Calculated properties

the aqueous cleavage of the Si-H bond of Si(SiH3)2F-H (a cluster model of silicon) by OH⁻ with N(CH3)4⁺ (3 further explicit waters, etchant at 1 mol/L, its parts already together, an alternative to the lowest path found, associative path) was studied in ωB97M-V/C-PCM//B3LYP-D4 (remark: this method missed its lab check; rough, as a constrained structure stands in for a saddle), where its activation free energy at 25 °C (largest rise from the reactants or any earlier minimum) equals 50.1 kJ/mol.

Within LC-ωPBE-D3(BJ)/SMD//B3LYP-D4, aqueous HO₂⁻ oxidizing the Si-Si bond of the silicon model cluster SiH₃-SiH₃ (6 extra explicit H2O, [etchant] = 1 M, multistep oxidation, not the lowest path found) (remark: this method missed its lab check) is found to have an activation free energy at 25 °C (largest rise from the reactants or any earlier minimum) of 100.4 kJ/mol.

H₃PO₄-mediated Ge–Si bond hydrolysis in GeH(SiH₃)(OH)–SiH₃ (SiGe cluster model) in water (3 further explicit H2O molecules, [etchant] 1 M, other than the lowest path found, dissociative pathway) was studied in PBE0-D3(BJ)/SMD//B3LYP-D4 (remark: this method missed its lab check; ωB97M-V's barriers for Ge and SiGe are far above those from measured etch rates), where its activation free energy at 25 °C (largest rise from the reactants or any earlier minimum) equals 181.0 kJ/mol.

Within LC-ωPBE-D3(BJ)/SMD//B3LYP-D4, the aqueous cleavage of the Si-O bond of Si(OH)3-OSi(OH)3 (a cluster model of SiO2) by H3PO4 (6 further explicit waters, etchant at 1 mol/L, associative path) (remark: this method missed its lab check) is found to have an activation free energy at 25 °C (largest rise from the reactants or any earlier minimum) of 64.7 kJ/mol and a log10 of the Eyring rate constant per bond (s⁻¹) at 25 °C and 1 M etchant of 1.5.

Within ωB97M-V/C-PCM//B3LYP-D4, Sn–O bond cleavage in Sn(CH₃)₂(OH)-OSn(OH)₂CH₃ (tin-oxo photoresist cluster model) by HF in aqueous solution (pathway with the entering group first bound to the metal, at 1 M etchant with 3 more explicit waters) (remark: this method missed its lab check; the metal has fewer neighbors than in many solids, so may react far more easily than its film; the metal may hold too few waters; ωB97M-V's barriers on metals are below measured ones; forms with a further bridge, which can be much lower, were left out) is found to have an activation free energy at 25 °C (largest rise from the reactants or any earlier minimum) of 34.7 kJ/mol and a log10 of the Eyring rate constant per bond (s⁻¹) at 25 °C and 1 M etchant of 6.7.

Within ωB97M-V/C-PCM//B3LYP-D4, the reaction of Si(OH)₃-OH with H₃PO₄ in water that breaks the Si-O bond (1 further explicit water, [etchant] = 1 M, associative path, not the lowest found) (remark: this method missed its lab check) is found to have an activation free energy at 25 °C (largest rise from the reactants or any earlier minimum) of 59.4 kJ/mol.

the aqueous cleavage of the Si-Si bond of SiF3-SiH2CH3 (a cluster model of carbon-doped silicon) by water (alt. to lowest path found, associative mechanism, pure H₂O, 3 additional explicit H₂O) was studied in r²SCAN-D4/SMD//B3LYP-D4 (remark: this method missed its lab check; a structure keeps a stray imaginary mode), where its activation free energy at 25 °C (largest rise from the reactants or any earlier minimum) equals 108.3 kJ/mol.

the attack of H₃PO₄(aq) that breaks the Si–N bond of SiF₃-NHSiH₃ (a cluster representing silicon nitride) (no extra explicit waters, [etchant] = 1 mol/L, by an associative mechanism) was studied in ωB97M-V/C-PCM//B3LYP-D4 (remark: this method missed its lab check; ωB97M-V's Si-N barriers are far below those from measured etch rates), where its activation free energy at 25 °C (largest rise from the reactants or any earlier minimum) equals 36.4 kJ/mol and its log10 of the Eyring rate constant per bond (s⁻¹) at 25 °C and 1 M etchant equals 6.4.

aq. Br₂ oxidation of InCl₂(H₂O)-SbH₂ (In-Sb bond, InSb cluster model) (etchant conc. 1 M, 3 added explicit waters, alternate to the lowest path located, single-step oxidation mechanism) was studied in PBE0-D3(BJ)/SMD//B3LYP-D4 (remark: this method missed its lab check; the metal has fewer neighbors than in many solids, so may react far more easily than its film; the metal may hold too few waters; ωB97M-V's barriers on metals are below measured ones), where its activation free energy at 25 °C (largest rise from the reactants or any earlier minimum) equals 16.6 kJ/mol.

Within LC-ωPBE-D3(BJ)/SMD//B3LYP-D4, the aqueous cleavage of the Si-O bond of Si(CH2Cl)(CH3)2-OSiH3 (a cluster model of a silylated oxide or low-k film) by HF with H3O⁺ (3 further explicit waters, etchant at 1 mol/L, its parts already together, direct path with no adduct) (remark: this method missed its lab check) is found to have an activation free energy at 25 °C (largest rise from the reactants or any earlier minimum) of 85.9 kJ/mol and a base-10 logarithm of the per-bond Eyring rate in s⁻¹ at 25 °C and a pre-associated etchant concentration of 1 mol L⁻¹ of -2.3.

the aqueous oxidation of the Si-H bond of SiH(NH₂)₂-H (a cluster model of H-rich nitride or polysilazane) by H₂O₂ (3 more waters included explicitly, 1 mol dm⁻³ etchant, oxidation proceeds stepwise) was studied in LC-ωPBE-D3(BJ)/SMD//B3LYP-D4 (remark: this method missed its lab check), where its activation free energy at 25 °C (largest rise from the reactants or any earlier minimum) equals 78.5 kJ/mol and its log10 of the Eyring rate constant per bond (s⁻¹) at 25 °C and 1 M etchant equals -1.0.

Within r²SCAN-D4/SMD//B3LYP-D4, H₃PO₄ attack on an YF₂(H₂O)-OY(OH)₂(H₂O) cluster representing Y₂O₃ with Y–O bond rupture in aqueous medium (pathway with the entering group first bound to the metal, at 1 M etchant with 3 more explicit waters) (remark: this method missed its lab check; rough, as its top isn't a saddle; the metal has fewer neighbors than in many solids, so may react far more easily than its film; the metal may hold too few waters; ωB97M-V's barriers on metals are below measured ones; forms with a further bridge, which can be much lower, were left out) is found to have an activation free energy at 25 °C (largest rise from the reactants or any earlier minimum) of 34.0 kJ/mol and a log10 of the Eyring rate constant per bond (s⁻¹) at 25 °C and 1 M etchant of 6.8.

Si–H bond cleavage in SiH(OH)₂-H by F⁻ in aqueous solution (3 additional explicit water molecules, 1 M etchant, associative pathway, not the lowest path found) was studied in ωB97M-V/C-PCM//B3LYP-D4 (remark: this method missed its lab check), where its activation free energy at 25 °C (largest rise from the reactants or any earlier minimum) equals 70.9 kJ/mol.

Within ωB97M-V/SMD//B3LYP-D4, HO₂⁻-mediated Ge–H bond oxidation of the SiGe model cluster Ge(GeH₃)(SiH₃)₂–H in aqueous solution (concerted oxidation with 3 additional explicit waters, etchant concentration 1 mol L⁻¹) (remark: this method missed its lab check; probably too high, as this functional overestimates saddles with a long O-O bond; ωB97M-V's barriers for Ge and SiGe are far above those from measured etch rates) is found to have an activation free energy at 25 °C (largest rise from the reactants or any earlier minimum) of 130.2 kJ/mol, a log10 of the Eyring rate constant per bond (s⁻¹) at 25 °C and 1 M etchant of -10.0 and a log_10 of the per-bond second-order Eyring rate constant (M⁻¹ s⁻¹) at 25 °C in the dilute limit of -10.0.

Within ωB97M-V/SMD//B3LYP-D4, the aqueous cleavage of the Si-O bond of Si(OH)2F-OH by HO2⁻ (keeping its O-O bond) (associative pathway, 3 additional explicit waters, etchant concentration 1 mol/L) (remark: this method missed its lab check) is found to have an activation free energy at 25 °C (largest rise from the reactants or any earlier minimum) of 58.0 kJ/mol, a log10 of the Eyring rate constant per bond (s⁻¹) at 25 °C and 1 M etchant of 2.6 and a log_10 of the per-bond second-order Eyring rate constant (M⁻¹ s⁻¹) at 25 °C in the dilute limit of 6.4.

Within ωB97M-V/SMD//B3LYP-D4, the aqueous cleavage of the Si-C bond of Si(OH)2F-CH2SiH3 (a cluster model of SiC or SiCO) by NH2O⁻ (3 further explicit waters, etchant at 1 mol/L, an alternative to the lowest path found, associative path) (remark: this method missed its lab check) is found to have an activation free energy at 25 °C (largest rise from the reactants or any earlier minimum) of 141.4 kJ/mol.